{"compound": "Pb2CdBr6", "space_group": "P-3", "method": "r²SCAN+rVV10", "rms displacement at 298 K (Pb, c) [Å]": 0.198, "rms displacement at 298 K (Pb, perpendicular to c) [Å]": 0.151, "rms displacement at 298 K (Cd, c) [Å]": 0.222, "rms displacement at 298 K (Cd, perpendicular to c) [Å]": 0.142, "rms displacement at 298 K (Br, c) [Å]": 0.179, "rms displacement at 298 K (Br, perpendicular to c) [Å]": 0.152}
{"compound": "AuSbSe", "space_group": "Cm", "method": "r²SCAN+rVV10", "remark": "without LO-TO splitting", "highest zone-center phonon frequency [cm⁻¹]": 166}
{"compound": "Ca2AuAs", "space_group": "Fm-3m", "method": "r2SCAN", "remark": "without LO-TO splitting", "highest zone-center phonon frequency [cm⁻¹]": 192}
{"compound": "AgBi5Se8", "space_group": "F-43m", "method": "r²SCAN+rVV10 and r²SCAN", "strongest infrared line [cm-1]": 153, "strongest infrared line's intensity [km/mol]": 2243, "total infrared intensity [km/mol]": 4116, "highest polar longitudinal frequency [cm-1]": 183}
{"compound": "BaSrMn2O5", "space_group": "P4/mmm", "system": "absolute temperature 300 K", "method": "r²SCAN+U", "lattice thermal conductivity [W/(m K)]": 8.6, "isotopically pure lattice thermal conductivity [W/(m K)]": 8.6, "lattice thermal conductivity in 100 nm grains [W/(m K)]": 5.4, "lattice thermal diffusivity [mm²/s]": 3.3, "isochoric heat capacity [MJ/(m³ K)]": 2.59, "heat capacity weighted anharmonic linewidth percent of frequency": 1.8}
{"compound": "LaRh3", "space_group": "R-3m", "method": "r2SCAN", "vibrational free energy (50 K) [meV/atom]": 23, "vibrational free energy (100 K) [meV/atom]": 17, "vibrational free energy (200 K) [meV/atom]": -7, "vibrational free energy (298 K) [meV/atom]": -44, "vibrational free energy (600 K) [meV/atom]": -198, "vibrational free energy (1000 K) [meV/atom]": -463}
{"compound": "Ca2MgSb2", "space_group": "Cmc21", "method": "r²SCAN+rVV10", "remark": "without LO-TO splitting", "highest zone-center phonon frequency [cm⁻¹]": 277}
{"compound": "tetragonal tin monophosphide", "method": "PBEsol + SOC", "phonon energy below which half of the resistivity at 77 K lies [meV]": 11}
{"compound": "BiTaF8", "space_group": "P2_1/m", "method": "r²SCAN+rVV10", "isochoric specific heat at 298 K [J/(g K)]": 0.387}
{"compound": "KH4F5", "space_group": "I4_1/a", "method": "r2SCAN", "remark": "without LO-TO splitting", "highest zone-center phonon frequency [cm⁻¹]": 3403}
{"compound": "rhombohedral La2NiMnO6", "space_group": "R-3", "method": "r²SCAN+U", "remark": "without LO-TO splitting", "highest zone-center phonon frequency [cm⁻¹]": 666}
{"compound": "La2SiO4(CN2)", "space_group": "P2_1/c", "system": "p-type carriers", "method": "r²SCAN + SOC", "highest power factor over relaxation time (300 K) [×10¹⁰ W/(m K² s)]": 14, "highest power factor over relaxation time (600 K) [×10¹⁰ W/(m K² s)]": 27, "highest power factor over relaxation time (900 K) [×10¹⁰ W/(m K² s)]": 35}
{"compound": "CoP4O11", "space_group": "P21/c", "method": "r²SCAN+U and HSE06", "static dielectric constant": 4.9}
{"compound": "MgCd3O4", "space_group": "Cmmm", "method": "r2SCAN", "mean on site force constant (Mg) [N/m]": 102, "mean on site force constant (Cd) [N/m]": 149, "mean on site force constant (O) [N/m]": 122}
{"compound": "Ba2TeSe2", "space_group": "I4/mmm", "method": "r²SCAN and r²SCAN+rVV10", "highest polar longitudinal frequency [cm-1]": 190}
{"compound": "sodium zinc orthosilicate (Na2ZnSiO4)", "space_group": "Pc", "system": "electrons in the conduction band", "method": "r²SCAN + SOC", "Seebeck coefficient at 900 K (doping 1e+18 per cm³) [μV/K]": -530, "Seebeck coefficient at 900 K (doping 1e+19 per cm³) [μV/K]": -334, "Seebeck coefficient at 900 K (doping 1e+20 per cm³) [μV/K]": -152}
{"compound": "Cu2SnSeS2", "space_group": "Cmc2_1", "system": "electrons in the conduction band", "method": "HSE06 + SOC", "Seebeck coefficient at 600 K (doping 1e+18 per cm³) [μV/K]": -318, "Seebeck coefficient at 600 K (doping 1e+19 per cm³) [μV/K]": -150, "Seebeck coefficient at 600 K (doping 1e+20 per cm³) [μV/K]": -85}
{"compound": "YNiCu4", "space_group": "P-6m2", "system": "Y 3d core level, reference: yttrium, in space group 194", "method": "r2SCAN", "binding energy from the Fermi level [eV]": 156.06, "binding energy shift [eV]": 0.26, "initial state part of the shift [eV]": -0.07, "screening part of the shift [eV]": 0.33}
{"compound": "La2CoScO6", "space_group": "Fm-3m", "method": "HSE06", "electronic permittivity": 5.12, "refractive index": 2.26, "birefringence": 0.000, "reflectance below the gap": 0.150, "electronic polarisability [Å³ per formula unit]": 16.4}
{"compound": "BiScSe3", "space_group": "R3m", "system": "absolute temperature 300 K", "method": "r²SCAN+rVV10", "median speed (heat carriers along the worst direction) [km/s]": 1.5, "median lifetime (heat carriers along the worst direction) [ps]": 120}
{"compound": "BeCdSn2As4", "space_group": "I-42m", "system": "absolute temperature 300 K", "method": "r²SCAN+rVV10", "frequency below which heat is carried in 100 nm grains (50%) [cm-1]": 62, "frequency below which heat is carried in 100 nm grains (90%) [cm-1]": 161}
{"compound": "tetragonal barium molybdate", "system": "electrons in the conduction band", "method": "r²SCAN + SOC", "Seebeck coefficient at 900 K (doping 1e+18 per cm³) [μV/K]": -842, "Seebeck coefficient at 900 K (doping 1e+19 per cm³) [μV/K]": -644, "Seebeck coefficient at 900 K (doping 1e+20 per cm³) [μV/K]": -446, "Seebeck coefficient at 900 K (doping 1e+21 per cm³) [μV/K]": -249}
{"compound": "loellingite iron diarsenide", "system": "electrons in the conduction band", "method": "r²SCAN + SOC", "remark": "The undoped crystal's own electrons and holes change the coefficient by 10 μV/K or more up to 10¹⁹ per cm³ at 600 K and up to 10²⁰ at 900 K, and the second set's often at heavier doping and lower temperature too. Those values hang on the gap, and on giving electrons and holes the same relaxation time. r2SCAN usually makes a gap too narrow. HSE06 gives these bands a gap of 1.29 eV", "Seebeck coefficient at 900 K (doping 1e+18 per cm³) [μV/K]": -109, "Seebeck coefficient at 900 K (doping 1e+19 per cm³) [μV/K]": -137, "Seebeck coefficient at 900 K (doping 1e+20 per cm³) [μV/K]": -279, "Seebeck coefficient at 900 K (doping 1e+21 per cm³) [μV/K]": -194}
{"compound": "wurtzite boron phosphide", "space_group": "P6_3mc", "system": "absolute temperature 300 K", "method": "r2SCAN", "frequency below which heat is carried (50%) [cm-1]": 184, "frequency below which heat is carried (90%) [cm-1]": 342}